DFT results

Cs3RbH4 [No. 221]; PBEsol; mean electronic relative permittivity 3.210